Computed values

* Rh(211) with adsorbed cyclo-CCCCHCHCH: r2SCAN+rVV10//rev-vdW-DF2 (remark: the same calculation in rev-vdW-DF2 missed its lab check; the slab's lower magnetic state isn't used) formation energy relative to CH4(g) and H2(g) 6.88 eV
* near-interfacial V_O in an amorphous ZrO2/Al2O3 bilayer, both layers amorphous, 0.5 Å into the amorphous Al2O3 from interface 2, at a site bonded to 2 Al + 1 Zr, Fermi level at the VBM of amorphous ZrO2, against O2 molecules: r²SCAN (remark: one site in one model; not checked against measurements) E^f (q = +1) 3.34 eV, E^f (q = 0) 5.83 eV
* Cl on O's site in amorphous In-Zn oxide (In:Zn = 5:1), at an O site originally bonded to In at 2.04 Å, In at 2.11 Å, In at 2.15 Å, Fermi level at the conduction band minimum, against ½Cl2 and ½O2: HSE06 (relaxed in HSE06) (remark: a learned potential made the glass; not checked against measurements; one site in one model; includes a lasting rearrangement of the glass) defect formation energy E^f[X^q] for q = -1 3.83 eV
* NH2 on Mo(110) with 2.7 preadsorbed CH2CHCH2 per nm², 1.12 nm² cell: RPBE//rev-vdW-DF2 (remark: the same calculation in rev-vdW-DF2 missed its lab check on clean surfaces) formation energy relative to NH3(g) and H2(g) -0.54 eV, E_ads − E_ads(clean surface), positive if weaker 0.20 eV
* V_O near the Al2O3/Ge(001) interface, 3.4 Å into the amorphous Al2O3 from interface 2, the lower (001) face of Ge against Al2O3, at a site bonded to 3 Al, Fermi level at the VBM of Ge, against O2 molecules: HSE06 (remark: one site in one model; includes a wider rearrangement of the stack; not converged with the cell's size; not checked against measurements) E^f (q = +1) 5.58 eV
* Ir(C2H4)(acac) adsorbed on the Ir(111) surface, acac: acetylacetonate: rev-vdW-DF2 (remark: this method missed its lab check) reaction energy to form it from solid iridium and gaseous CH4, H2O and H2 6.31 eV
* SiCl2SiCl3 adsorbed on the Co/Si termination of CoSi(100): optB88-vdW//rev-vdW-DF2 (remark: the same calculation in rev-vdW-DF2 missed its lab check; an adsorbate has partly split) reaction energy to form it from the gases HCl, SiH4 and H2 -6.19 eV
* CHCHCCHCH on Cu(111): rev-vdW-DF2 (remark: this method missed its lab check) formation energy relative to CH4(g) and H2(g) 7.17 eV
* an interstitial O2 molecule in amorphous In-Ga-Zn oxide (In:Ga:Zn = 1:4:1), at a site beside a void where it rests at charge 0 as a triplet O2 molecule, with O bonded to no metal, and O bonded to In at 2.62 Å, Fermi level at the conduction band minimum, against O2 gas: r²SCAN (remark: a learned potential made the glass; not checked against measurements, and a related check on crystals missed; without dispersion; one site in one model) defect formation energy E^f[X^q] for q = -1 0.18 eV, defect formation energy E^f[X^q] for q = -2 -0.47 eV
* CH3C(CH)(O)O adsorbed on Ru(10-11): RPBE//rev-vdW-DF2 (remark: the same calculation in rev-vdW-DF2 missed its lab check) reaction energy to form it from the gases CH4, H2O and H2 4.07 eV
* CH3CH adsorbed on Al-terminated γ-TiAl(110): rev-vdW-DF2 (remark: this method missed its lab check) formation energy relative to CH4(g) and H2(g) 1.27 eV
* cyclo[C(CCH3)CHCHCHCH] adsorbed on Al/Ni-terminated NiAl(110): RPBE//rev-vdW-DF2 (remark: the same calculation in rev-vdW-DF2 missed its lab check) formation energy relative to CH4(g) and H2(g) 10.05 eV
* SiH3SiH2SiH2 on Si-terminated C54 TiSi2(111) with 8.8 preadsorbed Si atoms per nm², 1.36 nm² cell: r2SCAN+rVV10//rev-vdW-DF2 (remark: the same calculation in rev-vdW-DF2 missed its lab check on clean surfaces) formation energy relative to SiH4(g) and H2(g) -0.77 eV, E_ads − E_ads(clean surface), positive if weaker 0.03 eV
* star-C4 adsorbed on Si-terminated PtSi(011) (axes b < a < c), star-C4: three bare carbon atoms around a fourth: rev-vdW-DF2 (remark: this method missed its lab check; the surface itself rearranges) formation energy relative to CH4(g) and H2(g) 10.63 eV
* SiCl2OC(CH3)(CHC(CH3)(O)) adsorbed on Si-terminated MnP-type RhSi(011) (axes b < a < c): RPBE//rev-vdW-DF2 (remark: the same calculation in rev-vdW-DF2 missed its lab check; some starts fell apart, so it may be short-lived) formation energy, gas references CH4, H2O, SiH4, HCl and H2 3.76 eV
* O-site F in amorphous In-Zn mixed oxide ([In]:[Zn] = 1:5), at an O site originally bonded to Zn at 1.95 Å, Zn at 1.96 Å, Zn at 1.96 Å, Zn at 2.01 Å, Fermi level at the conduction band minimum, against ½F2 and ½O2: HSE06 (remark: a learned potential made the glass; not checked against measurements; one site in one model; includes a lasting rearrangement of the glass) defect formation energy E^f[X^q] for q = -1 1.87 eV